First-principles data

[optB88-vdW] Mo6IrCu intermetallic [P4/mmm]: density of states within about 0.2 eV of the Fermi level = 0.787 states/eV per atom
[BEEF-vdW] Cu2In3 [P-3m1]: density of states within about 0.2 eV of the Fermi level = 0.376 states/eV per atom
[DFT (PBEsol)] YHfN2 (yttrium hafnium nitride) [R-3m]: density of states within about 0.2 eV of the Fermi level = 0.218 states/eV per atom, mean Fermi velocity = 9.018 10⁵ m/s, shear modulus (Hill average) = 165.0 GPa, Young's modulus (Hill average) = 397.8 GPa, elastic constant C11 = 436.2 GPa, elastic constant C12 = 107.4 GPa
[AM05] MgIr2Ga [P4/mmm], -1.5% biaxial strain in the (100) plane: density of states within about 0.2 eV of the Fermi level = 0.297 states/eV per atom, mean Fermi velocity = 8.216 10⁵ m/s
[HSE06+D3(BJ)] Pt2ZrS3Se3 [P3m1], P = 2 GPa: density of states within about 0.2 eV of the Fermi level = 0.086 states/eV per atom
[TASK] Ti4O [Pm-3m]: density of states within about 0.2 eV of the Fermi level = 0.649 states/eV per atom
[rev-vdW-DF2] Fe5Ir intermetallic [Cmmm]: density of states within about 0.2 eV of the Fermi level = 0.866 states/eV per atom, spin polarisation near the Fermi level = 22.07 %, largest spin moment on one atom = 2.579 μB
[r2SCAN+rVV10] Mg2YFe2 intermetallic [I4/mmm]: density of states within about 0.2 eV of the Fermi level = 0.568 states/eV per atom, spin polarisation near the Fermi level = -21.53 %, largest spin moment on one atom = 2.457 μB
[vdW-DF2] Ir2CuZn intermetallic [P4mm], under uniaxial strain of +1.5% in the [100] direction: density of states within about 0.2 eV of the Fermi level = 0.951 states/eV per atom, mean Fermi velocity = 2.984 10⁵ m/s, energy relative to the unstrained cell = 1.931 meV/atom, uniaxial stress, positive in tension = 2.311 GPa
[r2SCAN+SOC] In4PSb3 [R3m], under biaxial strain of -4.5% in the (0001) plane, other dimensions fixed: density of states within about 0.2 eV of the Fermi level = 0.019 states/eV per atom, energy relative to the unstrained cell = 52.55 meV/atom, mean in-plane stress, positive in tension = -6.309 GPa
[HSEsol] NiS [R-3m]: density of states within about 0.2 eV of the Fermi level = 0.501 states/eV per atom, mean Fermi velocity = 5.652 10⁵ m/s
[DFT (PBEsol)] B2 TiRu: density of states within about 0.2 eV of the Fermi level = 0.254 states/eV per atom, mean Fermi velocity = 7.313 10⁵ m/s
[optB86b-vdW] Hf6NiAl2 intermetallic [P-62m]: density of states within about 0.2 eV of the Fermi level = 1.008 states/eV per atom
[LDA+SOC] Sc3Pt2Mg [P4/mmm]: density of states within about 0.2 eV of the Fermi level = 0.750 states/eV per atom
[DFT (PBEsol)] CoP (cobalt phosphide) [I4_1md]: density of states within about 0.2 eV of the Fermi level = 0.838 states/eV per atom, mean Fermi velocity = 2.769 10⁵ m/s
[DFT (PBEsol)] MnNi3Ga2 intermetallic [P-3m1], biaxially strained by +0.75% in the (0001) plane: density of states within about 0.2 eV of the Fermi level = 0.599 states/eV per atom, spin polarisation near the Fermi level = -26.77 %, largest spin moment on one atom = 3.297 μB, energy relative to the unstrained cell = 1.555 meV/atom, mean in-plane stress, positive in tension = 2.757 GPa
[HSE12+SOC] HfSnTe4 (hafnium tin telluride) [P3m1]: density of states within about 0.2 eV of the Fermi level = 0.109 states/eV per atom
[DFT (PBEsol)] Y2CuZnAs2O2 [P-4m2], +0.8% biaxial strain in the (110) plane: density of states within about 0.2 eV of the Fermi level = 0.189 states/eV per atom, energy relative to the unstrained cell = 0.998 meV/atom, mean in-plane stress, positive in tension = 1.199 GPa
[DFT-LDA] Ba2Zn4AlGaSn2 [Amm2] (remark: doubtful): density of states within about 0.2 eV of the Fermi level = 0.381 states/eV per atom
[DFT (PBEsol)] B2PSb [C2/m]: density of states within about 0.2 eV of the Fermi level = 0.384 states/eV per atom, mean Fermi velocity = 10.06 10⁵ m/s
[SCAN+rVV10] Sc3ZnAl2 intermetallic [P4/mmm]: density of states within about 0.2 eV of the Fermi level = 0.517 states/eV per atom
[DFT-LDA] CoPdNi2 intermetallic [R3m], under biaxial strain of +2.4% in the (0001) plane, other dimensions fixed: density of states within about 0.2 eV of the Fermi level = 1.404 states/eV per atom, mean Fermi velocity = 2.505 10⁵ m/s, spin polarisation near the Fermi level = -71.72 %, largest spin moment on one atom = 1.780 μB
[WC] Na2AgInSe2 (sodium silver indium selenide) [P-6m2]: density of states within about 0.2 eV of the Fermi level = 0.146 states/eV per atom
[TASK] LaNiBi2 intermetallic [P4/nmm], lattice parameters set to LaPdBi2 values: density of states within about 0.2 eV of the Fermi level = 0.645 states/eV per atom